Computed values

Ti2ZrGeO8 (space group P2, #3), -1.5% uniaxial strain parallel to [010]; DFT-LDA (remark: doubtful); hole eff. mass (directional harmonic avg.): 3.761 m_e
HfZr2TiO8 (space group Pm), -2.25% biaxial strain in the (100) plane; DFT (PBEsol) (remark: doubtful); hole eff. mass (directional harmonic avg.): 1.361 m_e
HfGe2SiO8 (space group Cmmm, #65); DFT (PBE); hole eff. mass (directional harmonic avg.): 1.744 m_e
AlInPSb (space group P-4m2, #115); r2SCAN meta-GGA; hole eff. mass (directional harmonic avg.): 0.169 m_e
WMoS4, nanosheet, in-plane uniaxial ε = +1.5%, ⊥ shortest lattice translation; LAK; hole eff. mass (directional harmonic avg.): 2.454 m_e
Cd2HgZnS4 (space group P3m1); TPSS; hole eff. mass (directional harmonic avg.): 0.311 m_e
TaScSr2O6 (space group P4/mmm, #123); DFT (PBEsol) (remark: doubtful); hole eff. mass (directional harmonic avg.): 1.422 m_e
Ti3ZrO8 (space group Cm, #8), (100) biaxial strain, ε = -2%; revPBE (remark: doubtful); hole eff. mass (directional harmonic avg.): 4.591 m_e
GeTiO3 (space group R-3, #148); vdW-DF2; hole eff. mass (directional harmonic avg.): 0.826 m_e
zinc-blende AlP (space group F-43m), +3.6% uniaxial strain along [110]; DFT (PBE); hole eff. mass (directional harmonic avg.): 0.342 m_e; ΔE vs. the undeformed cell: 9.908 meV per atom; σ_uniaxial (tensile > 0): 4.178 GPa
NiRbCl3 (space group P6_3/mmc, #194); r2SCAN meta-GGA (remark: doubtful); hole eff. mass (directional harmonic avg.): 1.439 m_e
TlGaSeTe (space group Fmmm); DFT (PBE); hole eff. mass (directional harmonic avg.): 0.500 m_e
TiMnO3-II, (0001) biaxial strain, ε = +3%; DFT (PBE) (remark: doubtful); hole eff. mass (directional harmonic avg.): 4.945 m_e
TlScCs2Cl6 (space group Fm-3m, #225), (001) biaxial strain, ε = +1.6%; DFT-LDA; hole eff. mass (directional harmonic avg.): 0.615 m_e; ΔE vs. the undeformed cell: 3.280 meV per atom; average in-plane stress (tensile positive): 1.015 GPa
AlScN2 (space group P4/mmm, #123); DFT (PBEsol); hole eff. mass (directional harmonic avg.): 0.263 m_e
anatase-type ZrO2, (110) biaxial strain, ε = -3%; r2SCAN meta-GGA (remark: doubtful); hole eff. mass (directional harmonic avg.): 1.760 m_e
In2AgLiS4 (space group I-4, #82); DFT (PBEsol); hole eff. mass (directional harmonic avg.): 0.452 m_e; G_H: 16.05 GPa; VRH Young's modulus: 43.37 GPa; elastic stiffness coefficient c11: 59.75 GPa; elastic stiffness coefficient c12: 41.56 GPa
GeSiO4 (space group Cmmm, #65); mBJ; hole eff. mass (directional harmonic avg.): 1.454 m_e
GeSi5 (space group Pm, #6), +1.2% [010]/[001] shear strain; DFT (PBE); hole eff. mass (directional harmonic avg.): 0.202 m_e
AlB3N4 (space group Pmm2, #25), 6 GPa; GFN1-xTB (tight binding) (remark: doubtful); hole eff. mass (directional harmonic avg.): 1.945 m_e
GeHf2N4 (space group P2_1/m, #11); DFT (PBE) (remark: doubtful); hole eff. mass (directional harmonic avg.): 1.351 m_e
Al2GaAsSb2 (space group Pm, #6), +0.75% [010]/[100] shear strain; DFT (PBE); hole eff. mass (directional harmonic avg.): 0.260 m_e; ΔE vs. the undeformed cell: 0.197 meV per atom; τ: 0.298 GPa
In3AlO6 (space group R-3, #148), R3 site ordering, fraction of unlike pairs = 12%; DFT-LDA (remark: doubtful); hole eff. mass (directional harmonic avg.): 1.343 m_e
Zr2TiSiO8 (space group Cmm2, #35); TASK; hole eff. mass (directional harmonic avg.): 2.234 m_e